Simulation summary

- Hf(NMe2)4 adsorbed on bare Si0.5Ge0.5(100), with buckled dimers (p(2×2)), coverage 0.82 × 10¹⁴ cm⁻², molecular state: rev-vdW-DF2//r2SCAN+rVV10 (remark: the same calculation in r2SCAN+rVV10 missed its lab check; one random arrangement of the alloy; a bond of the surface opens) energy of adsorption, negative when adsorption is favorable -3.53 eV
- ZnMe2 adsorbed on amorphous SiO2 with 4.1 OH per nm², coverage 0.69 × 10¹⁴ cm⁻², molecular state: r2SCAN+rVV10 (remark: this method missed its lab check; one small patch, and a learned potential made the glass; the surface is metastable, as it has a lower form) energy of adsorption, negative when adsorption is favorable -0.65 eV
- W(NtBu)2(NMe2)2 adsorbed on Si(100)-(2×1), with one OH and one H on each dimer, and every OH on the same side of the row, coverage 0.42 × 10¹⁴ cm⁻², molecular state: HSE06-D3//r2SCAN+rVV10 (remark: not checked against measurements) energy of adsorption, negative when adsorption is favorable -0.98 eV
- NH3 adsorbed on the hydroxylated monoclinic HfO2 (-111) surface (2.3 terminal OH/nm² and 2.3 bridging OH/nm²), coverage 0.76 × 10¹⁴ cm⁻², molecular state: RPA+rSE@PBEsol//r2SCAN+rVV10 (remark: not checked against measurements) energy of adsorption, negative when adsorption is favorable -1.46 eV
- ZnCl2 adsorbed on hydroxylated α-Al2O3(0001), with 15.3 bridging OH per nm², coverage 0.73 per nm², intact: r2SCAN+rVV10 (remark: not checked against measurements) energy of adsorption, negative when adsorption is favorable -1.92 eV
- Al(CH3)Cl2/RhAl(110) with mixed Al/Rh termination: optB88-vdW//rev-vdW-DF2 (remark: the same calculation in rev-vdW-DF2 missed its lab check; some starts fell apart, so it may be short-lived) E_ad (negative = bound) -1.80 eV, reaction energy to form it from solid aluminum and gaseous CH4, HCl and H2 -3.58 eV
- CH3F on Si-terminated NiSi2(111): rev-vdW-DF2 (remark: this method missed its lab check) E_ad (negative = bound) -0.17 eV, ΔE_f (vs. CH4(g), HF(g), H2(g)) 0.94 eV
- Si(OEt)4 adsorbed on bare Pt(111), coverage 0.94 × 10¹⁴ cm⁻², molecular state: rev-vdW-DF2 (remark: the same calculation in r2SCAN+rVV10 missed its lab check) energy of adsorption, negative when adsorption is favorable -1.20 eV
- acetic acid adsorbed on bare bixbyite In2O3(111), coverage 0.56 × 10¹⁴ cm⁻², molecular state: HSE06-D3//r2SCAN+rVV10 (remark: at best metastable, as a reacted form is lower in r2SCAN+rVV10) energy of adsorption, negative when adsorption is favorable -1.10 eV
- acetic acid adsorbed on bare rutile SnO2(110), coverage 0.78 × 10¹⁴ cm⁻², molecular state: rev-vdW-DF2//r2SCAN+rVV10 (remark: depends on the slab's thickness; at best metastable, as a reacted form is lower in r2SCAN+rVV10) energy of adsorption, negative when adsorption is favorable -1.26 eV
- NH3 adsorbed on the Ir(111) surface precovered with 7.8 × 10^14 F atoms/cm², cell cross-section 1.03 nm^2: r2SCAN+rVV10//rev-vdW-DF2 (remark: the same calculation in rev-vdW-DF2 missed its lab check on clean surfaces) E_ad (negative = bound) -3.01 eV, change in adsorption energy relative to the clean surface (positive = weaker binding) -1.54 eV
- AlMe3 adsorbed on β-Si3N4(0001) with 6.0 F and 6.0 NH per nm², coverage 0.67 × 10¹⁴ cm⁻², molecular state: rev-vdW-DF2//r2SCAN+rVV10 (remark: not checked against measurements; counts from the monomer, though the vapour can be largely dimers; at best metastable, as a reacted form is lower in r2SCAN+rVV10) energy of adsorption, negative when adsorption is favorable -0.59 eV
- Ni(tmeda)Cl2 adsorbed on Ni/Si-terminated NiSi(111) precovered with 2.6 H per nm², 1.54 nm² cell, tmeda: tetramethylethylenediamine: rev-vdW-DF2 (remark: this method missed its lab check on clean surfaces; an adsorbed state may be short-lived) E_ad (negative = bound) -1.82 eV
- SiI4 adsorbed on bare RuAl(110), coverage 1.00 per nm², intact: r2SCAN+rVV10 (remark: this method missed its lab check; at best metastable, as a reacted form is lower in r2SCAN+rVV10) energy of adsorption, negative when adsorption is favorable -2.67 eV
- CO adsorbed on bare hexagonal La2O3(0001), coverage 0.83 per nm², intact: HSE06-D3//r2SCAN+rVV10 energy of adsorption, negative when adsorption is favorable -0.32 eV
- SiHCl3 adsorbed on Si-terminated C54-TiSi2(111): RPBE//rev-vdW-DF2 (remark: the same calculation in rev-vdW-DF2 missed its lab check; an adsorbed state has a lower form, perhaps behind a barrier; a pose with a barely broken bond is lower; some starts fell apart, so it may be short-lived) E_ad (negative = bound) 0.21 eV, ΔE_f (vs. HCl(g), SiH4(g), H2(g)) -1.93 eV
- HNEt2 adsorbed on bare NiAl(110), coverage 1.08 × 10¹⁴ cm⁻², molecular state: rev-vdW-DF2 (remark: the same calculation in r2SCAN+rVV10 missed its lab check) energy of adsorption, negative when adsorption is favorable -1.13 eV
- Ge(100)-(2×1) with one H on each dimer atom and adsorbed CF2, coverage 0.78 × 10¹⁴ cm⁻², molecular state: RPBE-D3//r2SCAN+rVV10 (remark: not checked against measurements; at best metastable, as a reacted form is lower in r2SCAN+rVV10) energy of adsorption, negative when adsorption is favorable -0.28 eV
- C2H6 bound to hydroxylated monoclinic ZrO2(-111), areal density of bridging OH 4.5/nm², coverage 0.75 × 10¹⁴ cm⁻², molecular state: RPBE-D3//r2SCAN+rVV10 (remark: not checked against measurements) energy of adsorption, negative when adsorption is favorable -0.35 eV
- H2O2 adsorption complex on fully NH-terminated TiN(111), the NH sitting in the following N layer positions, coverage 1.08 × 10¹⁴ cm⁻², molecular state: r2SCAN+rVV10 (remark: not checked against measurements; an idealized termination; at best metastable, as a reacted form is lower in r2SCAN+rVV10) energy of adsorption, negative when adsorption is favorable -0.49 eV
- Ti(OiPr)4 adsorbed on hydroxylated anatase TiO2(001), with 4.7 terminal OH per nm², coverage 0.39 × 10¹⁴ cm⁻², molecular state: ωB97M-V//r2SCAN+rVV10 (remark: not checked against measurements; the real surface's reconstruction is left out) energy of adsorption, negative when adsorption is favorable -1.97 eV
- SiBr2Cl2 adspecies on the Si termination of tetragonal WSi2(112): r2SCAN+rVV10//rev-vdW-DF2 (remark: the same calculation in rev-vdW-DF2 missed its lab check) E_ad (negative = bound) -0.50 eV, E_f (vs. HCl(g), SiH4(g), HBr(g), H2(g)) -3.71 eV
- HF/monolayer MoS2, freestanding, coverage 0.72 × 10¹⁴ cm⁻², molecular state: rev-vdW-DF2//r2SCAN+rVV10 (remark: not checked against measurements) energy of adsorption, negative when adsorption is favorable -0.14 eV
- atomic Br adsorbed on Al/Sc-terminated Al3Sc(111): RPBE//rev-vdW-DF2 (remark: the same calculation in rev-vdW-DF2 missed its lab check) E_ad (negative = bound) -3.03 eV, energy of formation from HBr(g) and H2(g) -1.44 eV
- MoO2Br2 on NH-precovered Mo(110) (7.1 NH/nm²), cell cross-section 1.12 nm^2: r2SCAN+rVV10//rev-vdW-DF2 (remark: the same calculation in rev-vdW-DF2 missed its lab check on clean surfaces; the layer rearranges into a higher form than its reference, and a lower one may exist; the layer has a lower arrangement that the search missed; the search may have missed a lower arrangement of the layer) E_ad (negative = bound) -5.34 eV
- Mo(C6H6)2 on clean α-MoO3(010), coverage 0.77 × 10¹⁴ cm⁻², molecular state: rev-vdW-DF2//r2SCAN+rVV10 (remark: not checked against measurements; its spin isn't that in which it was relaxed; the gap nearly closes, so it's sensitive to the cell and method; at best metastable, as a reacted form is lower in r2SCAN+rVV10) energy of adsorption, negative when adsorption is favorable -1.96 eV
- Ru(Me-amd)2(CO)2 adsorbed on Ru/Si-terminated CsCl-type RuSi(110), Me-amd: N,N'-dimethylacetamidinate: RPBE//rev-vdW-DF2 (remark: the same calculation in rev-vdW-DF2 missed its lab check) E_ad (negative = bound) 0.34 eV, ΔE_form, energy zero set by solid Ru and CH4, NH3, H2O and H2 gases 15.59 eV
- HCN* on Ru(10-15): r2SCAN+rVV10//rev-vdW-DF2 (remark: the same calculation in rev-vdW-DF2 missed its lab check) E_ad (negative = bound) -2.94 eV, ΔE_f (vs. CH4(g), NH3(g), H2(g)) 0.64 eV
- N2H4 at bare θ-TaN(0001) with Ta termination, coverage 1.12 × 10¹⁴ cm⁻², molecular state: vdW-DF2 (remark: the same calculation in r2SCAN+rVV10 missed its lab check; the surface is metastable, as it has a lower form; at best metastable, as a reacted form is lower in r2SCAN+rVV10) energy of adsorption, negative when adsorption is favorable -1.41 eV
- H2S on pristine freestanding graphene, coverage 0.77 × 10¹⁴ cm⁻², molecular state: r2SCAN+rVV10 (remark: not checked against measurements) energy of adsorption, negative when adsorption is favorable -0.17 eV
- WO2I* on W(110): rev-vdW-DF2 (remark: this method missed its lab check; some starts fell apart, so it may be short-lived) E_ad (negative = bound) -5.46 eV, reaction energy to form it from solid tungsten and gaseous HI, H2O and H2 -3.67 eV
- CH2CHI adsorbed on Rh(111): r2SCAN+rVV10//rev-vdW-DF2 (remark: the same calculation in rev-vdW-DF2 missed its lab check; some starts fell apart, so it may be short-lived; the slab's lower magnetic state isn't used) E_ad (negative = bound) -2.49 eV, ΔE_f (vs. CH4(g), HI(g), H2(g)) 0.71 eV